First-principles data

crystal	case	theory	remark	activation energy of the reaction from the adsorbed state, from the local Arrhenius slope at 250 °C [eV]	log k (base 10, k in s⁻¹) for the surface reaction from the adsorbed state at 250 °C	log10 of the reverse rate constant in s⁻¹ at 250 °C	base-10 logarithm of the per-site forward rate in s⁻¹ at 250 °C, assuming no reverse reaction
amorphous SiO₂ with 4.1 OH per 100 Å² of surface	reaction O-H* + Ru(C6H6)(chd) → O-Ru(C6H6)(chd·H)* (Ru(C6H6)(chd) = (benzene)(1,3-cyclohexadiene)ruthenium) at a full inhibitor layer of bis(dimethylamino)dimethylsilane (bound by SiMe2(NMe2)2 + H* → SiC4H12N* + C2H7N; 2.1 per nm²), less one molecule per cell,, lateral cell area 1.45 nm², under 10 Pa of gas	transition-state theory on HSE06-D3(BJ)//r2SCAN+rVV10	not checked against measurements; from a constrained structure, not a true saddle; one patch of a glass that a learned potential made; the reference layer relaxed to a lower form; the slab has a lower form; with estimated vibrations	2.00	-6.8	0.7	-12.9